DFT results

At the MGGAC level, the Ca_Ru defect in TiSi2-type RuAl₂ (1 out of 8) (remark: doubtful: the moment doesn't fit the electron count, so bands are partly filled on this k-mesh) shows a net spin magnetic moment per cell of 0.659 μB and a largest single-site spin moment (m_max) of 0.088 μB.

At the r2SCAN+rVV10 level, the Pd_Ag defect in chalcopyrite AgGaSe₂ (I4̄2d, #122) (1 out of 10) shows a net spin magnetic moment per cell of 1 μB and a largest single-site spin moment (m_max) of 0.528 μB.

According to vdW-DF, the Re_Cu defect in stannite Cu₂ZnSiTe₄ (1 out of 10) (remark: doubtful: the moment doesn't fit the electron count, so bands are partly filled on this k-mesh) has a net spin magnetic moment per cell of 1.5 μB and a largest single-site spin moment (m_max) of 0.837 μB.

According to r²SCAN, the neutral Liᵢ defect in RbIrPoO₆ (P312, #149) (cell size N_atoms = 27) has a net spin magnetic moment per cell of 5 μB and a largest single-site spin moment (m_max) of 0.847 μB.

According to mTASK, the Sb_Se defect (site 3 of 4) in wurtz-kesterite Li₂ZnGeSe₄ (1 out of 16) has a net spin magnetic moment per cell of 1 μB and a largest single-site spin moment (m_max) of 0.370 μB.

According to PBEsol, Ag substituting for Cd in CdZn3O4 (Pmn21) (1 in 4) (remark: doubtful: the moment doesn't fit the electron count, so bands are partly filled on this k-mesh) has a net spin magnetic moment per cell of 0.863 μB and a largest single-site spin moment (m_max) of 0.213 μB.

At the r²SCAN level, the Pb_In defect in InGaAl₂O₆ (R3m, #160) (1 out of 4) (remark: doubtful: the moment doesn't fit the electron count, so bands are partly filled on this k-mesh) shows a net spin magnetic moment per cell of 0.875 μB and a largest single-site spin moment (m_max) of 0.174 μB.

At the mBEEF level, the neutral V_K defect (next to 2 F and 4 H) in K₄H₃F (I4/mmm, #139) (cell size N_atoms = 32) shows a net spin magnetic moment per cell of 1 μB and a largest single-site spin moment (m_max) of 0.077 μB.

According to r²SCAN, the W_Cd defect in wurtzite CdSe (1 out of 18) (remark: doubtful) has a net spin magnetic moment per cell of 0.250 μB and a largest single-site spin moment (m_max) of 0.181 μB.

According to r²SCAN, a neutral Sb vacancy (site 1 of 2) in VSb2Se4 (C2/m) (28-atom cell) has a net spin magnetic moment per cell of 9 μB and a largest single-site spin moment (m_max) of 2.480 μB.

At the r²SCAN level, the neutral V_W defect (4-fold site) in AgBiW₂O₈ (C2/m, #12) (cell size N_atoms = 24) (remark: doubtful: the cell isn't fully relaxed) shows a net spin magnetic moment per cell of 2 μB and a largest single-site spin moment (m_max) of 0.431 μB.

According to r²SCAN, the P_S defect (site 1 of 2) in Zn₃S₂Te (Cc, #9) (1 out of 12) (remark: doubtful: the moment doesn't fit the electron count, so bands are partly filled on this k-mesh) has a net spin magnetic moment per cell of 0.861 μB and a largest single-site spin moment (m_max) of 0.137 μB.

At the PBEsol level, S substituting for I (next to 3 Cs, 1 In and 2 Rb) in Cs2RbInI4 (P2/m) (1 in 16) shows a net spin magnetic moment per cell of 1 μB and a largest single-site spin moment (m_max) of 0.208 μB.

According to BLYP, the Sn_Al defect in Cs₂LiAlCl₆ (P3̄m1, #164) (16.7% Sn substitution) has a net spin magnetic moment per cell of 1 μB and a largest single-site spin moment (m_max) of 0.296 μB.

At the MS2 level, the neutral Hᵢ defect in KCdSbCl₆ (P312, #149) (cell size N_atoms = 27) shows a net spin magnetic moment per cell of 1 μB and a largest single-site spin moment (m_max) of 0.377 μB.

According to r²SCAN, the Bi_Te defect (site 3 of 3) in BaAg₂SiSTe₃ (P1, #1) (5.56% Bi substitution) has a net spin magnetic moment per cell of 1 μB and a largest single-site spin moment (m_max) of 0.219 μB.

According to r²SCAN, Cs₄LiNi₅S₈ (Pm, #6) (closely spaced impurity pair) (remark: doubtful: the moment doesn't fit the electron count, so bands are partly filled on this k-mesh) has a net spin magnetic moment per cell of 1.84 μB and a largest single-site spin moment (m_max) of 0.547 μB.

At the HSE06 level, the neutral V_Mg defect in CsMgAgS₂ (Cmme, #67) (cell size N_atoms = 30) (remark: doubtful) shows a net spin magnetic moment per cell of 2 μB.

According to v2-sregTM, the Eu_La defect in rhombohedral LaGaO₃ (R3̄c, #167) (12.5% Eu substitution) has a net spin magnetic moment per cell of 6 μB and a largest single-site spin moment (m_max) of 5.986 μB.

At the SCAN+rVV10 level, F substituting for O (site 15 of 15) in Al10Ge2O19 (Cmc21) (1 in 38) shows a net spin magnetic moment per cell of 1 μB and a largest single-site spin moment (m_max) of 0.342 μB.

At the PBEsol level, the Bi_Po defect in La₂S₂Po (P3̄m1, #164) (16.7% Bi substitution) (remark: doubtful: the moment doesn't fit the electron count, so bands are partly filled on this k-mesh) shows a net spin magnetic moment per cell of 0.544 μB and a largest single-site spin moment (m_max) of 0.139 μB.

At the r2SCAN+rVV10 level, the neutral V_N defect (1-fold site) in PbN₂S₂ (P2₁2₁2₁, #19) (cell size N_atoms = 40) shows a net spin magnetic moment per cell of 1 μB and a largest single-site spin moment (m_max) of 0.379 μB.

According to r²SCAN, the neutral Brᵢ defect in SnBr₂ (P6₃/m, #176) (cell size N_atoms = 36) has a net spin magnetic moment per cell of 1 μB and a largest single-site spin moment (m_max) of 0.219 μB.

At the r2SCAN+rVV10 level, the Hg_Ag defect in Ag₂MnF₅ (C2/c, #15) (1 out of 8) shows a net spin magnetic moment per cell of 1 μB and a largest single-site spin moment (m_max) of 3.419 μB.

At the PBEsol+D3(BJ) level, the Sb_Te defect in Bi₂STeCl₂ (P3m1, #156) (25% Sb substitution) (remark: doubtful: the moment doesn't fit the electron count, so bands are partly filled on this k-mesh) shows a net spin magnetic moment per cell of 0.555 μB and a largest single-site spin moment (m_max) of 0.103 μB.

According to r²SCAN, the neutral V_O defect (next to 3 Li, 1 Mg and 2 Ru) in Li₂MgRuO₄ (P2/m, #10) (cell size N_atoms = 32) has a net spin magnetic moment per cell of 8 μB and a largest single-site spin moment (m_max) of 1.357 μB.

According to PBEsol, a neutral Hg-on-Te antisite (site 6 of 7) in Cd5Hg2Te7 (Cm) (42-atom cell) (remark: doubtful) has a net spin magnetic moment per cell of 0.216 μB and a largest single-site spin moment (m_max) of 0.027 μB.

At the TM level, the Fe_Sb defect (site 2 of 4) in Sb₄Te₃ (R3̄m, #166) (1 out of 32) (remark: doubtful: the moment doesn't fit the electron count, so bands are partly filled on this k-mesh) shows a net spin magnetic moment per cell of 3.89 μB and a largest single-site spin moment (m_max) of 3.180 μB.

According to r²SCAN, the neutral S_Hg defect (next to 2 Cl) in K₂Hg₂SO₃Cl₄ (P2₁/m, #11) (cell size N_atoms = 24) has a net spin magnetic moment per cell of 2 μB and a largest single-site spin moment (m_max) of 0.887 μB.

At the WC level, the P_Si defect in a sheet of SiC (6.25% P substitution) shows a net spin magnetic moment per cell of 0.998 μB and a largest single-site spin moment (m_max) of 0.166 μB.

At the r2SCAN+rVV10 level, Fe substituting for Os in OsBr4 (Cmmm) (1 in 6) shows a net spin magnetic moment per cell of 2.002 μB and a largest single-site spin moment (m_max) of 3.649 μB.

According to TASK, the neutral V_Sn defect (site 1 of 2) in Sn₃SiO₈ (Immm, #71) (cell size N_atoms = 36) has a net spin magnetic moment per cell of 4 μB and a largest single-site spin moment (m_max) of 0.571 μB.